{"formula": "AuAgBi4", "sg": "P4/mmm", "xc": "r2SCAN meta-GGA", "remark": "without LO-TO splitting", "maximum zone-center phonon frequency (no LO-TO splitting) [cm⁻¹]": 98}
{"formula": "Al6As5Sb", "sg": "P-4m2, tetragonal", "xc": "GFN1-xTB (tight binding)", "remark": "without LO-TO splitting", "maximum zone-center phonon frequency (no LO-TO splitting) [cm⁻¹]": 390}
{"formula": "MgZrF6 (magnesium fluorozirconate)", "sg": "Fm-3m, cubic", "xc": "DFT (PBEsol)", "remark": "without LO-TO splitting", "maximum zone-center phonon frequency (no LO-TO splitting) [cm⁻¹]": 652}
{"formula": "CuNb2Sb3", "sg": "P-4m2, tetragonal", "xc": "DFT (PBEsol)", "remark": "without LO-TO splitting", "maximum zone-center phonon frequency (no LO-TO splitting) [cm⁻¹]": 229}